formula, space group, system, method, remark, top zone-centre optical mode [cm^-1]
NiPt2Au9, C2/m, -, EAM (force field), without LO-TO splitting, 177
LuHTeSe, Pm, -, rVV10, without LO-TO splitting, 2241
SrPtO3, Cmcm, -, DFT-LDA, without LO-TO splitting, 654
RbTcF6, Fm-3m, +1% equibiaxial strain in (110), WC, without LO-TO splitting, 656
ordered In0.25Al0.75Sb0.25As0.75, P3m1, +1.5% equibiaxial strain in (10-10), DFT (PBEsol), without LO-TO splitting, 355
Mg2La3Sn, Cmmm, -, DFT (PBEsol), without LO-TO splitting, 198
In2Te5, C2/m, "+2.25% uniaxial strain along [010], other dimensions held", HSE06+D3(BJ), without LO-TO splitting, 209
Mn2SnNi9, P-3m1, -, MACE-MPA-0 (machine-learned potential), without LO-TO splitting, 285
InAg2Sb, R-3m, -, r2SCAN meta-GGA, without LO-TO splitting, 128
TiNbC2, P-6m2, -, DFT (PBEsol), without LO-TO splitting, 666
TaAgAl, Imma, -, HSE06 hybrid DFT, without LO-TO splitting, 467
Sc5InGaN7, R3m, -, r2SCAN meta-GGA, without LO-TO splitting, 672
TiSnPtSe6, P312, at 3 GPa, r2SCAN+rVV10, without LO-TO splitting, 246
Y2SbTe, P4/mmm, on the lattice of In2SbTe, PET-OMAD-S (machine-learned potential), without LO-TO splitting, 184
Hg4Zn2S3Se3, P3m1, -2.25% biaxial strain in the (0001) plane, DFT (PBEsol), without LO-TO splitting, 324
ZrSnO4, I-4m2, "+2.4% biaxial strain in the (001) plane, other dimensions held", DFT (PBEsol), without LO-TO splitting, 620